compound  space group  theory  bulk modulus [GPa]
HgCd2SeS2  Cmc21  r2SCAN+rVV10  59
Cu2MgSiS4  I-42m  r2SCAN  81
AgCoF6  P-1  r2SCAN+U  28
tetragonal TaNi3  -  r2SCAN  244
GaAlO3  R-3  r2SCAN  245
Na4ZnP2  R-3m  r2SCAN+rVV10  27
Zr2TiRh3  Immm  r2SCAN  182
AlCrO3  R-3  r2SCAN  245